DFT results

Al2C5Ta4 in P-3m1, start: r²SCAN | G0W0@r²SCAN | hot-electron lifetime at 2 eV (G0W0) 10.4 fs | inelastic mean free path of electrons at 2 eV from one-shot GW 5.5 nm | G0W0 quasiparticle lifetime of holes 2 eV below the Fermi level 11.5 fs | hole IMFP at 2 eV (G0W0) 5.3 nm | inelastic mean free path of electrons at 5 eV from one-shot GW 1.1 nm
CaHf2N3 in C2/m | r2SCAN | mass density 9.86 g/cm^3 | E_coh per atom 6.70 eV per atom | DOS(EF) 0.182 per eV per atom
CsAgIn2Te4 in P3121 | HSE06 | calculated bandgap 1.05 eV
AlGaN4SiZn in I-4, temperature: 600, bands: hse06, doping: 21 | Boltzmann transport at a constant relaxation time (r²SCAN's bands fitted to HSE06's, with spin-orbit coupling) | p-type PF_max (600 K, τ = 10 fs) 64.2 μW/(cm K²) | p-type PF_max (best axis, 600 K, τ = 10 fs) 68.7 μW/(cm K²) | p-type PF_best/PF_worst at 600 K and the optimal doping for the best axis 1.2
Ca(OH)Br in P63mc | r²SCAN+rVV10 | E_f -2.21 eV per atom
Mg3BiSb5 in I212121 | r²SCAN+rVV10 | largest principal value of the r2SCAN BTE lattice thermal conductivity tensor at 300 K 2.34 W m⁻¹ K⁻¹
CsI2K in P4/mmm | r²SCAN+rVV10 | G 8 GPa | Young's modulus 20 GPa
V2Mo3 in R-3m, (10-17) surface | r2SCAN | electron work function 3.68 eV